PET-OMat-S+D3(BJ) (machine-learned potential) run on Na4H4TeSSe2 [Cm] finished: K_0 = 21 GPa
GGA-PBEsol run on SrCaC2O6 [R-3] finished: K_0 = 74 GPa
GFN1-xTB (tight binding) run on AlB4N5 [I-4] finished: K_0 = 298 GPa
PET-MAD-S 1.6 (machine-learned potential) run on RbSnS2F [P21/m] finished: K_0 = 25 GPa
PET-OMAD-S (machine-learned potential) run on ScLa2Y [P4/mmm] (remark: doubtful: it relaxed to a cell whose proportions differ from the given one's by over 8%) finished: K_0 = 33 GPa
GGA-PBEsol run on HfTa3Nb2C6 [P3m1] finished: K_0 = 320 GPa
MACE-MPA-0 (machine-learned potential) run on Ga7P2As4Sb [R3m] finished: K_0 = 65 GPa
DFT-LDA run on Al4SnSiS2 [I-4] finished: K_0 = 64 GPa
Stillinger-Weber (force field) run on Cd2Zn2S3Se [Pmm2] finished: K_0 = 71 GPa
MACE-MPA-0 (machine-learned potential) run on Cs2AgCl7 [I4/mmm] finished: K_0 = 12 GPa
MACE-MPA-0 (machine-learned potential) run on CaAg2SiS4 [I222] finished: K_0 = 46 GPa
SevenNet-l3i5 (machine-learned potential) run on Be3CdS2Se2 [R3m] finished: K_0 = 75 GPa
rVV10 run on Zn2MoWS8 [P2] finished: K_0 = 38 GPa
GGA-PBEsol run on KBaBi [F-43m] finished: K_0 = 19 GPa
GGA-PBEsol run on CaRhNiGe2 [I-4m2] finished: K_0 = 105 GPa
GGA-PBEsol run on Ga2AlN2As [Imm2] finished: K_0 = 128 GPa